{"formula": "HgSe", "sg": "P4/nmm", "xc": "DFT-PBE", "net moment [μB per atom]": 0.00}
{"formula": "lithium calcium borate (LiCaBO3)", "sg": "#174", "xc": "DFT (r2SCAN)", "energy of formation [eV per atom]": -2.83}
{"formula": "Rb2CuAuSe2", "sg": "#10", "xc": "hybrid DFT (HSE06)", "calculated least direct gap [eV]": 2.36}
{"formula": "RbAgBr3", "sg": "C2/m", "xc": "r2SCAN+rVV10", "volume [Å³ per atom]": 30.4}
{"formula": "CaIr4Be2Zn2", "sg": "#139", "xc": "DFT (r2SCAN)", "energy of formation [eV per atom]": -0.29}
{"formula": "NiFeReO6", "sg": "P-421m", "xc": "a test of r2SCAN+U's magnetic order (no splitting calculated)", "mean altermagnetic splitting in HSE06 [eV]": 0.000}
{"formula": "Rb2LiBiBr6", "sg": "#12", "xc": "r2SCAN+rVV10", "volume [Å³ per atom]": 32.5}
{"formula": "CuGaCl4", "sg": "I-4", "xc": "DFT-PBE", "energy of formation [eV per atom]": -0.95}
{"formula": "CaTiS2", "sg": "#166", "xc": "DFT (r2SCAN)", "largest atomic moment [μB]": 1.27, "magnetisation [T]": 0.00}
{"formula": "Y13Rh4Sb9Te4", "sg": "#146", "xc": "DFT (r2SCAN)", "energy of formation [eV per atom]": -1.33}
{"formula": "LiIrH8", "sg": "#82", "xc": "r2SCAN+D4", "calculated band gap [eV]": 5.20}
{"formula": "Ag2SeO4", "sg": "Fddd", "xc": "DFT (r2SCAN)", "net moment [μB per atom]": 0.00}